P-3m1 Pt2Al3(01-12) with one adsorbed N atom per cell (in-plane cell area 151 Å²) was studied in r2SCAN (remark: not checked against measurements), where its k∥-conserving fraction of electron reflection equals 0.68 and its fraction of electron reflection that is interband equals 0.51.

D022 Al3Ti(112) under a thin melt-quenched Al2O3 layer (film areal density 50×10¹⁴ cm⁻², averaged over 2 structural models, A = 110 Å²) was studied in r2SCAN (remark: not checked against measurements; a learned potential made the layer), where its k∥-conserving fraction of electron reflection equals 0.42 and its fraction of electron reflection that is interband equals 0.35.

Within r2SCAN, D022 Al3Ti(112) roughened by a half-monolayer strip of its own atoms between two straight steps (terrace width of about 10.8 Å, 110 Å² surface unit cell) (remark: not checked against measurements) is found to have a k∥-conserving fraction of electron reflection of 0.32 and a fraction of electron reflection that is interband of 0.32.

Within r2SCAN, MnP-type NiSi(010) roughened by 0.75 monolayer of its own atoms on random lattice sites (mean of 2 samples, 114 Å² surface cell) (remark: not checked against measurements) is found to have a k∥-conserving fraction of electron reflection of 0.38 and a fraction of electron reflection that is interband of 0.59.

Within r2SCAN, CsCl-type OsAl(110) with one C adatom per surface cell (in-plane cell area 102 Å²) (remark: not checked against measurements; the bare face reconstructs in this cell) is found to have a k∥-conserving fraction of electron reflection of 0.69 and a fraction of electron reflection that is interband of 0.40.

Within r2SCAN, thin melt-and-quench Al2O3 overlayer on the (100) surface of bcc W (film areal density 50×10¹⁴ cm⁻², averaged over 2 structural models, A = 161 Å²) (remark: not checked against measurements; a learned potential made the layer; the bare face reconstructs in this cell) is found to have a k∥-conserving fraction of electron reflection of 0.51 and a fraction of electron reflection that is interband of 0.41.

Within r2SCAN, NiAl(110) surface, CsCl prototype, beneath a thin Al2O3 film quenched from the melt (film areal density 48×10¹⁴ cm⁻², averaged over 2 structural models, A = 93 Å²) (remark: not checked against measurements; a learned potential made the layer) is found to have a k∥-conserving fraction of electron reflection of 0.57 and a fraction of electron reflection that is interband of 0.08.

Within r2SCAN, hcp ruthenium (10-10) surface beneath a thin melt-quenched layer of Si3N4 (layer areal density 46 atoms nm⁻², mean over 2 realizations, cleaved with the outermost plane 0.78 Å above the second, in-plane cell area 92 Å²) (remark: not checked against measurements; a learned potential made the layer) is found to have a k∥-conserving fraction of electron reflection of 0.35 and a fraction of electron reflection that is interband of 0.60.

Mo/Si-terminated A15 Mo3Si(100) under a thin melt-quenched TiN layer (film areal density 44×10¹⁴ cm⁻², averaged over 2 structural models, A = 95 Å²) was studied in r2SCAN (remark: not checked against measurements; a learned potential made the layer; so thin a layer can crystallize, which makes the result depend on the cell), where its k∥-conserving fraction of electron reflection equals 0.42 and its fraction of electron reflection that is interband equals 0.62.

CsCl-type NiAl(110) with one O adatom per surface cell (in-plane cell area 93 Å²) was studied in r2SCAN (remark: not checked against measurements), where its k∥-conserving fraction of electron reflection equals 0.64 and its fraction of electron reflection that is interband equals 0.07.

L12 Al3Lu(111) roughened by a half-monolayer strip of its own atoms between two straight steps (terrace width of about 15.3 Å, 180 Å² surface unit cell) was studied in r2SCAN (remark: not checked against measurements), where its k∥-conserving fraction of electron reflection equals 0.35 and its fraction of electron reflection that is interband equals 0.35.

the (110) surface of fluorite PtAl2 with one C adatom per cell (in-plane cell area 148 Å²) was studied in r2SCAN (remark: not checked against measurements), where its k∥-conserving fraction of electron reflection equals 0.60 and its fraction of electron reflection that is interband equals 0.33.

fcc Al(111) with one adsorbed Cl atom per cell (111 Å² surface cell) was studied in r2SCAN (remark: not checked against measurements), where its k∥-conserving fraction of electron reflection equals 0.93 and its fraction of electron reflection that is interband equals 0.04.

Within r2SCAN, Pnma Rh2Si(010) with 7.5 O atoms per nm², deposited at random and annealed (mean value from 2 model surfaces, 80 Å² per periodic surface cell) (remark: not checked against measurements; a wider cell would probably scatter more) is found to have a k∥-conserving fraction of electron reflection of 0.69 and a fraction of electron reflection that is interband of 0.52.

O/IrAl(110), CsCl-type substrate, O coverage of 4.0 atoms/nm² after random deposition and anneal (mean value from 2 model surfaces, 101 Å² per periodic surface cell) was studied in r2SCAN (remark: not checked against measurements; a wider cell would probably scatter more), where its k∥-conserving fraction of electron reflection equals 0.76 and its fraction of electron reflection that is interband equals 0.12.

Within r2SCAN, N/RhAl(110), CsCl-type substrate, N coverage of 6.0 atoms/nm² after random deposition and anneal (mean value from 2 model surfaces, 100 Å² per periodic surface cell) (remark: not checked against measurements; a wider cell would probably scatter more; some of the deposited atoms didn't stay) is found to have a k∥-conserving fraction of electron reflection of 0.56 and a fraction of electron reflection that is interband of 0.27.

bcc Mo(211) roughened by 0.75 monolayer of its own atoms on random lattice sites (mean value from 2 model surfaces, 146 Å² per periodic surface cell) was studied in r2SCAN (remark: not checked against measurements), where its k∥-conserving fraction of electron reflection equals 0.41 and its fraction of electron reflection that is interband equals 0.40.

fcc Ir(111) capped with a thin melt-quenched Si3N4 layer (film areal density 48×10¹⁴ cm⁻², averaged over 2 structural models, A = 102 Å²) was studied in r2SCAN (remark: not checked against measurements; a learned potential made the layer), where its k∥-conserving fraction of electron reflection equals 0.36 and its fraction of electron reflection that is interband equals 0.51.

Within r2SCAN, hcp Ru(11-20) roughened by a compact island of about half a monolayer of its own atoms (in-plane cell area 80 Å²) (remark: not checked against measurements) is found to have a k∥-conserving fraction of electron reflection of 0.61 and a fraction of electron reflection that is interband of 0.47.

fcc Rh(111) slab with one N adsorbate atom per surface supercell (in-plane cell area 100 Å²) was studied in r2SCAN (remark: not checked against measurements), where its k∥-conserving fraction of electron reflection equals 0.62 and its fraction of electron reflection that is interband equals 0.38.

fcc Ir(100) under a thin melt-quenched SiC layer (layer of 44 atoms per nm², mean of 2 samples, 118 Å² surface cell) was studied in r2SCAN (remark: not checked against measurements; a learned potential made the layer), where its k∥-conserving fraction of electron reflection equals 0.45 and its fraction of electron reflection that is interband equals 0.38.

Within r2SCAN, D019 Al3Y(0001) under a thin melt-quenched SiO2 layer (film areal density 39×10¹⁴ cm⁻², averaged over 2 structural models, A = 137 Å²) (remark: not checked against measurements; a learned potential made the layer) is found to have a k∥-conserving fraction of electron reflection of 0.43 and a fraction of electron reflection that is interband of 0.43.

CsCl-type RuAl(110) under a thin melt-quenched SiO2 layer deposited with about 4 extra O atoms per nm² (film areal density 43×10¹⁴ cm⁻², averaged over 2 structural models, A = 101 Å²) was studied in r2SCAN (remark: not checked against measurements; a learned potential made the layer), where its k∥-conserving fraction of electron reflection equals 0.47 and its fraction of electron reflection that is interband equals 0.47.

Al-terminated CsCl-type NiAl(100) under a thin melt-quenched TaN layer (layer of 44 atoms per nm², mean of 2 samples, 131 Å² surface cell) was studied in r2SCAN (remark: not checked against measurements; a learned potential made the layer), where its k∥-conserving fraction of electron reflection equals 0.34 and its fraction of electron reflection that is interband equals 0.16.

Within r2SCAN, bcc W(110) with a single Si adatom per supercell (in-plane cell area 114 Å²) (remark: not checked against measurements) is found to have a k∥-conserving fraction of electron reflection of 0.74 and a fraction of electron reflection that is interband of 0.17.

Within r2SCAN, D513 Ni2Al3(11-20) roughened by 0.5 monolayer of its own atoms on random lattice sites (mean value from 2 model surfaces, 135 Å² per periodic surface cell) (remark: not checked against measurements) is found to have a k∥-conserving fraction of electron reflection of 0.37 and a fraction of electron reflection that is interband of 0.58.

thin melt-and-quench Al2O3 overlayer on the (111) surface of bcc Mo (film areal density 48×10¹⁴ cm⁻², averaged over 2 structural models, A = 155 Å²) was studied in r2SCAN (remark: not checked against measurements; a learned potential made the layer), where its k∥-conserving fraction of electron reflection equals 0.62 and its fraction of electron reflection that is interband equals 0.52.

Within r2SCAN, Al-terminated θ-CuAl2(100) roughened by a half-monolayer strip of its own atoms between two straight steps (cut with its top layer 1.09 Å above the next (Al) layer, steps about 12.0 Å apart, 115 Å² surface cell) (remark: not checked against measurements; the bare face reconstructs in this cell) is found to have a k∥-conserving fraction of electron reflection of 0.36 and a fraction of electron reflection that is interband of 0.44.

PtSi(010) surface, MnP prototype, beneath a thin TiN film quenched from the melt (film areal density 43×10¹⁴ cm⁻², averaged over 2 structural models, A = 134 Å²) was studied in r2SCAN (remark: not checked against measurements; a learned potential made the layer; so thin a layer can crystallize, which makes the result depend on the cell), where its k∥-conserving fraction of electron reflection equals 0.36 and its fraction of electron reflection that is interband equals 0.56.

Within r2SCAN, atomically rough MnP-structured RhSi(010) (self-adatom coverage 0.5 ML, random lattice sites) (mean value from 2 model surfaces, 142 Å² per periodic surface cell) (remark: not checked against measurements) is found to have a k∥-conserving fraction of electron reflection of 0.70 and a fraction of electron reflection that is interband of 0.52.

Within r2SCAN, Si-terminated fluorite CoSi2(111) under a monolayer of hexagonal BN (cut leaving the top layer 0.77 Å over a (Co) layer, lateral cell area 147 Å²) (remark: not checked against measurements) is found to have a k∥-conserving fraction of electron reflection of 1 and a fraction of electron reflection that is interband of 0.48.

fcc Al(111) capped with a thin melt-quenched TaN layer (film areal density 43×10¹⁴ cm⁻², averaged over 2 structural models, A = 111 Å²) was studied in r2SCAN (remark: not checked against measurements; a learned potential made the layer), where its k∥-conserving fraction of electron reflection equals 0.17 and its fraction of electron reflection that is interband equals 0.12.